{"formula": "Si3N4 on the polar faces of Al0.25Ga0.75N", "case": "Ga atom (bonded to 3 N at 1.95 to 2.07 Å and 1 Si at 2.40 Å; 1.8 Å from the defect's centre; 0.6 Å into the Al0.25Ga0.75N from the interface at the metal face (0001) of Al0.25Ga0.75N) at an N vacancy (charge -1; 1.2 Å into the amorphous Si3N4 from the interface at the metal face (0001) of Al0.25Ga0.75N) in a stack", "xc": "HSE06 ΔSCF", "remark": "atoms' shifts narrowly missed their lab check; one small model of the interface", "Ga 2p XPS chemical shift relative to the average binding energy inside defect-free Al0.25Ga0.75N [eV]": -0.70}
{"formula": "wurtzite OZn", "case": "P_O, net spin 0 μB at charge +5 and 1 μB at charge +4, in a metastable form at charge +5", "xc": "HISS", "remark": "it has rearranged away from the named sites; the same atoms are lower as another defect; one charge is never the lowest (negative U); an unsure charge correction; this method missed its lab check", "(5+/4+) CTL above the VBM [eV]": 2.05, "(5+/4+) CTL below the CBM [eV]": 1.41}
{"formula": "clean InAs (110)", "case": "reaction Bi(CH3)3(g) → Bi(CH3)2* + CH3* (dissociative adsorption; Bi(CH3)2 goes to the As atom and CH3 to the In atom) at two bonded surface atoms (bare In and bare As), 1.57 nm² cell", "xc": "HSE06-D3(BJ)//r2SCAN+rVV10", "remark": "not checked against measurements", "ΔE_ads before reaction (negative if bound) [eV]": -1.10, "ΔE_rxn from the separated reactants to the product [eV]": -1.55}
{"formula": "first transition state in the aqueous oxidation of the Si-H bond of SiH(SiH3)2-H (a cluster model of silicon) by H2O2", "case": "1 further explicit water, etchant at 1 mol/L, multistep oxidation; at this point: Si-O forms", "xc": "ωB97M-V/SMD//B3LYP-D4", "Si-H Wiberg bond order (bond to the leaving group)": 0.84, "IAO charge on the central Si atom [e]": 0.29, "IAO partial charge of the leaving hydrogen atom [e]": -0.22, "WBI(Si–O, forming)": 0.16}
{"formula": "adsorbate-free (0001) surface of the α polymorph of Al2O3", "case": "band of the symmetric Si-C stretch of CH3 bonded to Si (one mode per cell) at the reacting site after the step SiMe2(NMe2)2 → SiMe2(NMe2)* + NMe2*, 1.4 nm² cell", "xc": "PBEsol", "remark": "not checked against measurements; other bonds also changed, which the equation doesn't show; the product may have lower forms; rough, from few k-points", "total in-plane IR intensity per cell (both components added) [km/mol]": 190}
{"formula": "amorphous indium gallium zinc oxide with an atomic ratio of In:Ga:Zn = 1:1:2", "case": "Zn atom (bonded to 5 O; 2.00 Å from the defect) at an O vacancy with one H 4.3 Å away (charge -1; as H on metal; the missing O was bonded to 2 In and 2 Zn; the metals nearest to the vacant site are In at 1.7 Å, Zn at 1.9 Å, Zn at 2.0 Å, Zn at 2.6 Å and Zn at 3.3 Å)", "xc": "r²SCAN", "remark": "not checked against measurements; a learned potential made the glass; it may ionize in a larger cell; metals trap two of the electrons, and in HSE06 such forms are almost never as stable as charge +1; includes a lasting rearrangement of the glass; without the cell's charged background, about 0.2 eV higher per unit of positive charge; with the core hole its sign may differ", "Zn 1s XPS binding energy shift (initial-state approximation) referenced to the mean of all Zn sites in the defect-free film [eV]": 0.17, "Zn 1s BE shift (initial state only, same atom, defective minus pristine) [eV]": 0.00}
{"formula": "an In vacancy near the interface of Al2O3 on As-terminated In0.5Ga0.5As(001)", "case": "5.4 Å into the In0.5Ga0.5As from interface 2, the lower As-terminated (001) face of In0.5Ga0.5As against Al2O3, at a site bonded to 4 As", "xc": "HSE06", "remark": "one site in one model", "net spin magnetic moment in charge state -3 [μ_B]": 0.00, "nearest As–As spacing across the vacancy for q = -3 [Å]": 3.39}
{"formula": "surface reaction RhCl(CO)2_ads → Rh(CO)2_ads + Cl_ads on Rh(111) with 15.9 × 10¹⁴ cm⁻² of preadsorbed Zn", "case": "1.01 nm² cell", "xc": "harmonic transition-state theory on optB88-vdW//rev-vdW-DF2", "remark": "the same calculation in rev-vdW-DF2 missed its lab check on clean surfaces' barriers; it may split as it lands; may be too fast, as any rise to the separated fragments isn't counted", "log10 of the forward rate constant in s⁻¹ at 200 °C": 12.0, "log10 of the forward rate constant in s⁻¹ at 300 °C": 12.1, "log10 of the forward rate constant in s⁻¹ at 400 °C": 12.2}